Simulation summary

Within r2SCAN, the (110) surface of V5NiRh2 (P-4m2) is found to have a surface energy γ of 2.7 J m⁻².
Within PBEsol, Ni10In2Pb3Sn4Ge10 (Amm2) is found to have a mass density of 8.40 g/cm^3 and a DOS at E_F of 0.42 per eV per atom.
Within HSE06, Na5O2(OH) (Cmc21) is found to have a theoretical energy gap of 3.6 eV.
Cs3Pt2Se4 (C2/c) was studied in PBEsol, where its formation energy per atom equals -0.8 eV per atom.
Within r2SCAN, SrCa2F6 (P-3m1) is found to have a magnetization M of 0.0 μB per atom.
YBiAlRhO6 (P-1) was studied in r2SCAN, where its atomic volume equals 11 Å^3/atom.
PbSc2ZrS6 (C2/m) was studied in DD-r2SCANH with spin-orbit coupling, where its energy by which the lowest direct gap exceeds the band gap with the DD-r2SCANH functional equals 0.27 eV.
Within r2SCAN, Ta3Nb2S2 (I4/mmm) is found to have a mass density of 10.82 g/cm^3, an E_coh of 6.76 eV per atom and a DOS at E_F of 0.442 per eV per atom.